Calculated properties

r²SCAN+rVV10 run on C4H6ClLiN2 in Pca21, #29 finished: bulk/shear modulus ratio = 2.17, longitudinal elastic wave velocity (vl) = 3.38 km s⁻¹, shear-wave speed cs = 1.80 km s⁻¹, mean sound speed = 2.01 km s⁻¹, Debye characteristic temperature = 261 K, minimal lattice thermal conductivity (k_min) = 0.74 W/(m K)
r²SCAN run on AgAuC4N4 in P2/c, #13 finished: bulk/shear modulus ratio = 4.07, longitudinal elastic wave velocity (vl) = 2.82 km s⁻¹, shear-wave speed cs = 1.21 km s⁻¹, mean sound speed = 1.37 km s⁻¹, Debye characteristic temperature = 151 K, minimal lattice thermal conductivity (k_min) = 0.40 W/(m K)
r²SCAN+U run on NiGeAsO6 in P-31c (remark: metallic, and in good metals electrons carry most of the heat) finished: bulk/shear modulus ratio = 2.37, longitudinal elastic wave velocity (vl) = 6.91 km s⁻¹, shear-wave speed cs = 3.59 km s⁻¹, mean sound speed = 4.02 km s⁻¹, Debye characteristic temperature = 561 K, minimal lattice thermal conductivity (k_min) = 1.7 W/(m K)
r²SCAN run on InPd3Sc2 in P-3m1, #164 (remark: metallic, and in good metals electrons carry most of the heat) finished: bulk/shear modulus ratio = 3.20, longitudinal elastic wave velocity (vl) = 4.68 km s⁻¹, shear-wave speed cs = 2.20 km s⁻¹, mean sound speed = 2.47 km s⁻¹, Debye characteristic temperature = 283 K, minimal lattice thermal conductivity (k_min) = 0.75 W/(m K)
r²SCAN run on RhPt3Zn in Cmcm (remark: metallic, and in good metals electrons carry most of the heat) finished: bulk/shear modulus ratio = 2.94, longitudinal elastic wave velocity (vl) = 4.52 km s⁻¹, shear-wave speed cs = 2.18 km s⁻¹, mean sound speed = 2.45 km s⁻¹, Debye characteristic temperature = 299 K, minimal lattice thermal conductivity (k_min) = 0.83 W/(m K)
r²SCAN run on MoTi6Sb2 in P-62m, #189 (remark: metallic, and in good metals electrons carry most of the heat) finished: bulk/shear modulus ratio = 3.20, longitudinal elastic wave velocity (vl) = 5.21 km s⁻¹, shear-wave speed cs = 2.44 km s⁻¹, mean sound speed = 2.75 km s⁻¹, Debye characteristic temperature = 312 K, minimal lattice thermal conductivity (k_min) = 0.81 W/(m K)
r²SCAN+U run on V3FeZn2O11 in P-1, #2 finished: bulk/shear modulus ratio = 3.32, longitudinal elastic wave velocity (vl) = 6.70 km s⁻¹, shear-wave speed cs = 3.11 km s⁻¹, mean sound speed = 3.50 km s⁻¹, Debye characteristic temperature = 453 K, minimal lattice thermal conductivity (k_min) = 1.4 W/(m K)
r²SCAN run on FeCr2C in Pnma, #62 (remark: metallic, and in good metals electrons carry most of the heat) finished: bulk/shear modulus ratio = 1.44, longitudinal elastic wave velocity (vl) = 6.44 km s⁻¹, shear-wave speed cs = 3.86 km s⁻¹, mean sound speed = 4.27 km s⁻¹, Debye characteristic temperature = 589 K, minimal lattice thermal conductivity (k_min) = 1.7 W/(m K)
r²SCAN run on La2ZnGa2 in C2/m (remark: metallic, and in good metals electrons carry most of the heat) finished: bulk/shear modulus ratio = 1.89, longitudinal elastic wave velocity (vl) = 3.85 km s⁻¹, shear-wave speed cs = 2.14 km s⁻¹, mean sound speed = 2.39 km s⁻¹, Debye characteristic temperature = 244 K, minimal lattice thermal conductivity (k_min) = 0.53 W/(m K)
r²SCAN run on TaTi3C in C2/m, #12 (remark: metallic, and in good metals electrons carry most of the heat) finished: bulk/shear modulus ratio = 2.67, longitudinal elastic wave velocity (vl) = 5.74 km s⁻¹, shear-wave speed cs = 2.87 km s⁻¹, mean sound speed = 3.22 km s⁻¹, Debye characteristic temperature = 388 K, minimal lattice thermal conductivity (k_min) = 1.0 W/(m K)
r²SCAN+rVV10 run on Y4SbPSe2 in P2/m, #10 (remark: metallic, and in good metals electrons carry most of the heat) finished: bulk/shear modulus ratio = 1.59, longitudinal elastic wave velocity (vl) = 5.14 km s⁻¹, shear-wave speed cs = 3.01 km s⁻¹, mean sound speed = 3.34 km s⁻¹, Debye characteristic temperature = 340 K, minimal lattice thermal conductivity (k_min) = 0.73 W/(m K)
r²SCAN run on VAlO4 in C2/m, #12 finished: bulk/shear modulus ratio = 2.01, longitudinal elastic wave velocity (vl) = 8.88 km s⁻¹, shear-wave speed cs = 4.86 km s⁻¹, mean sound speed = 5.42 km s⁻¹, Debye characteristic temperature = 734 K, minimal lattice thermal conductivity (k_min) = 2.1 W/(m K)
r²SCAN run on Zr3Rh5 in Cmcm (remark: metallic, and in good metals electrons carry most of the heat) finished: bulk/shear modulus ratio = 4.58, longitudinal elastic wave velocity (vl) = 5.04 km s⁻¹, shear-wave speed cs = 2.07 km s⁻¹, mean sound speed = 2.35 km s⁻¹, Debye characteristic temperature = 275 K, minimal lattice thermal conductivity (k_min) = 0.79 W/(m K)
r²SCAN run on Zn4Au2Sr3 in C2/m, #12 (remark: metallic, and in good metals electrons carry most of the heat) finished: bulk/shear modulus ratio = 2.95, longitudinal elastic wave velocity (vl) = 3.13 km s⁻¹, shear-wave speed cs = 1.51 km s⁻¹, mean sound speed = 1.70 km s⁻¹, Debye characteristic temperature = 173 K, minimal lattice thermal conductivity (k_min) = 0.40 W/(m K)
r²SCAN run on AuPd9Ta2 in P4/mmm, #123 (remark: metallic, and in good metals electrons carry most of the heat) finished: bulk/shear modulus ratio = 2.42, longitudinal elastic wave velocity (vl) = 4.78 km s⁻¹, shear-wave speed cs = 2.47 km s⁻¹, mean sound speed = 2.76 km s⁻¹, Debye characteristic temperature = 331 K, minimal lattice thermal conductivity (k_min) = 0.87 W/(m K)
r²SCAN run on Rb2Sb2OF10 in P21/c, #14 finished: bulk/shear modulus ratio = 1.86, longitudinal elastic wave velocity (vl) = 2.55 km s⁻¹, shear-wave speed cs = 1.43 km s⁻¹, mean sound speed = 1.59 km s⁻¹, Debye characteristic temperature = 184 K, minimal lattice thermal conductivity (k_min) = 0.46 W/(m K)
r²SCAN+rVV10 run on ZnMgTeSe in R3m, #160 finished: bulk/shear modulus ratio = 2.55, longitudinal elastic wave velocity (vl) = 4.14 km s⁻¹, shear-wave speed cs = 2.10 km s⁻¹, mean sound speed = 2.35 km s⁻¹, Debye characteristic temperature = 233 K, minimal lattice thermal conductivity (k_min) = 0.51 W/(m K)
r²SCAN run on Mn2Lu in Cmcm, #63 (remark: metallic, and in good metals electrons carry most of the heat) finished: bulk/shear modulus ratio = 1.13, longitudinal elastic wave velocity (vl) = 3.87 km s⁻¹, shear-wave speed cs = 2.47 km s⁻¹, mean sound speed = 2.71 km s⁻¹, Debye characteristic temperature = 306 K, minimal lattice thermal conductivity (k_min) = 0.71 W/(m K)
r²SCAN run on ReTbBa2O6 in Fm-3m, #225 finished: bulk/shear modulus ratio = 2.28, longitudinal elastic wave velocity (vl) = 5.55 km s⁻¹, shear-wave speed cs = 2.92 km s⁻¹, mean sound speed = 3.27 km s⁻¹, Debye characteristic temperature = 396 K, minimal lattice thermal conductivity (k_min) = 1.0 W/(m K)
r²SCAN run on Pt2RhNi9 in P4/mmm, #123 (remark: metallic, and in good metals electrons carry most of the heat) finished: bulk/shear modulus ratio = 2.30, longitudinal elastic wave velocity (vl) = 5.41 km s⁻¹, shear-wave speed cs = 2.84 km s⁻¹, mean sound speed = 3.17 km s⁻¹, Debye characteristic temperature = 415 K, minimal lattice thermal conductivity (k_min) = 1.2 W/(m K)
r²SCAN run on TbN in Fm-3m, #225 finished: bulk/shear modulus ratio = 1.33, longitudinal elastic wave velocity (vl) = 5.98 km s⁻¹, shear-wave speed cs = 3.67 km s⁻¹, mean sound speed = 4.05 km s⁻¹, Debye characteristic temperature = 489 K, minimal lattice thermal conductivity (k_min) = 1.2 W/(m K)
r²SCAN run on CsHSO4 in P21/m, #11 finished: bulk/shear modulus ratio = 2.43, longitudinal elastic wave velocity (vl) = 2.94 km s⁻¹, shear-wave speed cs = 1.52 km s⁻¹, mean sound speed = 1.70 km s⁻¹, Debye characteristic temperature = 200 K, minimal lattice thermal conductivity (k_min) = 0.52 W/(m K)
r²SCAN run on LaRh3Ga2 in P6/mmm (remark: metallic, and in good metals electrons carry most of the heat) finished: bulk/shear modulus ratio = 2.00, longitudinal elastic wave velocity (vl) = 5.23 km s⁻¹, shear-wave speed cs = 2.87 km s⁻¹, mean sound speed = 3.20 km s⁻¹, Debye characteristic temperature = 367 K, minimal lattice thermal conductivity (k_min) = 0.91 W/(m K)
r²SCAN run on NASICON-type KSn2P3O12 finished: bulk/shear modulus ratio = 1.16, longitudinal elastic wave velocity (vl) = 5.77 km s⁻¹, shear-wave speed cs = 3.65 km s⁻¹, mean sound speed = 4.02 km s⁻¹, Debye characteristic temperature = 505 K, minimal lattice thermal conductivity (k_min) = 1.3 W/(m K)